First-principles data

[HSE06+D3] molybdenum selenide (MoSe2) (space group P-6m2, #187), P = 0.5 GPa: cell volume per atom = 21.6 Å^3/atom
[DFT-HSE06] ZrNiSi3 (space group Cmmm), at 6 GPa: cell volume per atom = 14.3 Å^3/atom
[DFT-PBEsol] intermetallic IrMn (space group P4/mmm, #123), +1.2% [110]/[001] shear strain: theoretical band gap = 0.00 eV
[optB86b-vdW] intermetallic PdCo2Pt5Ni2 (space group P2/m, #10): theoretical band gap = 0.00 eV